Simulation summary

r2SCAN gives MgIr$_2$Zn (space group C2/m, no. 12) a mean imaginary part of the interband dielectric function from 800 to 2500 nm of 26. r2SCAN gives Y$_2$Ir$_2$Si$_2$C (space group C2/m, no. 12) a mean imaginary part of the interband dielectric function from 800 to 2500 nm of 27. r2SCAN predicts that Co$_2$Sn$_5$ (space group C2/c, no. 15) has a mean imaginary part of the interband dielectric function from 800 to 2500 nm of 36. r2SCAN gives MgPd$_4$Sn (space group C2/m, no. 12) a mean imaginary part of the interband dielectric function from 800 to 2500 nm of 25. r2SCAN predicts that Sr₂AuZnSn₂ (space group P-6m2) has a mean imaginary part of the interband dielectric function from 800 to 2500 nm of 17. r2SCAN predicts that SrAg$_3$As$_2$ (space group C2/m, no. 12) has a mean imaginary part of the interband dielectric function from 800 to 2500 nm of 9.2. r2SCAN predicts that Hf$_4$WZn$_3$ (space group P4/mmm, no. 123) has a mean imaginary part of the interband dielectric function from 800 to 2500 nm of 31. r2SCAN predicts that Nb$_3$V$_8$Mo (space group P3m1, no. 156) has a mean imaginary part of the interband dielectric function from 800 to 2500 nm of 52. r2SCAN gives Y2Ga3Al (space group Cm) a mean imaginary part of the interband dielectric function from 800 to 2500 nm of 31. r2SCAN gives AuSnP$_2$ (space group C2/m, no. 12) a mean imaginary part of the interband dielectric function from 800 to 2500 nm of 15. r²SCAN+rVV10 gives Zr$_5$P$_2$Se$_4$ (space group R$\bar{3}$m, no. 166) a mean imaginary part of the interband dielectric function from 800 to 2500 nm of 28. r2SCAN gives BaZnGaGe2 (space group I-4m2) a mean imaginary part of the interband dielectric function from 800 to 2500 nm of 27. r2SCAN gives MgNi$_7$Sb$_2$ (space group I4/mmm, no. 139) a mean imaginary part of the interband dielectric function from 800 to 2500 nm of 51. r2SCAN gives Pd$_8$Zn$_2$Si (space group Immm, no. 71) a mean imaginary part of the interband dielectric function from 800 to 2500 nm of 40. r2SCAN predicts that La$_3$Ag$_4$Sn$_4$ (space group Immm, no. 71) has a mean imaginary part of the interband dielectric function from 800 to 2500 nm of 19. r2SCAN gives La$_2$Pt$_4$AuP$_3$ (space group P$\bar{4}$m2, no. 115) a mean imaginary part of the interband dielectric function from 800 to 2500 nm of 24. r²SCAN+rVV10 gives Sc$_5$SbTe$_4$ (space group Immm, no. 71) a mean imaginary part of the interband dielectric function from 800 to 2500 nm of 4.4. r²SCAN+rVV10 gives 2H-niobium(IV) selenide a mean imaginary part of the interband dielectric function from 800 to 2500 nm of 3.9. r2SCAN predicts that Ti$_3$ReRh$_2$ (space group P4/mmm, no. 123) has a mean imaginary part of the interband dielectric function from 800 to 2500 nm of 30. r2SCAN gives Nb3AsTe3 (space group P63/m) a mean imaginary part of the interband dielectric function from 800 to 2500 nm of 23. r2SCAN predicts that vanadium dodecaberyllide (space group I4/mmm, no. 139) has a mean imaginary part of the interband dielectric function from 800 to 2500 nm of 34. r2SCAN gives CrFeB$_2$ (space group Amm2, no. 38) a mean imaginary part of the interband dielectric function from 800 to 2500 nm of 30. r2SCAN predicts that Pt$_3$AgGa$_2$ (space group P4/mmm, no. 123) has a mean imaginary part of the interband dielectric function from 800 to 2500 nm of 21. r2SCAN gives Sc$_4$GaAsSe$_2$ (space group P2/m, no. 10) a mean imaginary part of the interband dielectric function from 800 to 2500 nm of 22.